Simulation summary

When *CH3CH → *CH3C + *H on TaSi2(10-12) (Si-terminated) is calculated with RPBE//rev-vdW-DF2, the Ea from the adsorbed reactant is 0.60 eV.
We ran ωB97M-V//r²SCAN+rVV10 on adsorbed TiF4 on a fluorinated monoclinic HfO2 (-111) surface carrying 18.3 F atoms per nm² (coverage 0.76 per nm², intact) (remark: not checked against measurements; the surface is metastable, as it has a lower form; a bond of the surface opens) and found that its E_slab+ads − E_slab − E_ads,free is -0.99 eV.